Calculated properties

1. ordered AlSb0.125P0.875 (F-43m, No. 216): a fit to the RPA's screening (on r2SCAN's bands) inverse range of the dielectric screening 1.20 Å⁻¹
2. Zr4NbC5 (R-3m): r2SCAN meta-GGA ρ_calc 6.79 g/cm3, decomposition energy ΔEd (compound minus competing phases) 9 meV atom⁻¹, atomization energy per atom 7.66 eV per atom, density of states at the Fermi energy 0.24 per eV per atom
3. Sc8CN3 (R-3m, No. 166): r2SCAN meta-GGA volume 16.3 Å³ per atom
4. LuGaO3 (P63cm, No. 185): r2SCAN meta-GGA shear modulus μ 87 GPa, Young's modulus (Y) 225 GPa
5. Ca3Ni4Sn4 (I-43m, No. 217): r2SCAN meta-GGA principal plasma energy ratio ħω_p,mid/ħω_p,max 1, solar-weighted absorptance of a planar surface 46 %, light transmittance τv of a layer of thickness 10 nm under daylight illumination 30 %, negative of the ratio of the real to the imaginary part of the permittivity at 633 nm 0.07, optical reflectivity at a wavelength of 633 nm 50 %, polarization contrast in reflectance at 633 nm 0 points
6. K2CuTaSe4 (Fddd, No. 70): r2SCAN meta-GGA enthalpy of formation -1.11 eV per atom
7. RbPt2Te3 (R-3m, No. 166): r2SCAN+rVV10, harmonic softest cell-doubling zone-boundary phonon in r2SCAN (imaginary frequencies given as negative) 18 cm-1, highest zone-centre mode frequency from r²SCAN, neglecting LO–TO splitting 188 cm-1, lowest zone-center optical phonon frequency from r2SCAN (imaginary modes shown as negative) 44 cm-1, average phonon frequency (r2SCAN) 115 cm-1, r2SCAN zero-point vibrational energy 21.4 meV atom⁻¹, upper edge divided by lower edge of the lowest-frequency gap in the r2SCAN phonon spectrum (set to 1 without a gap) 1
8. Sr5(AsO4)3F (P63/m, No. 176): r2SCAN meta-GGA energy separation to the next conduction band at the CBM 1.64 eV, minimum energy spacing between the highest and second-highest valence bands near the band edge 0.00 eV, smallest principal effective mass of holes 7.59 m_0, effective hole mass mh* along the direction of largest mass 22.74 m_0, depth of the highest opposite-spin valence state below the valence band maximum 0.00 eV, vertical energy spacing from the valence band edge to the next band below 0.06 eV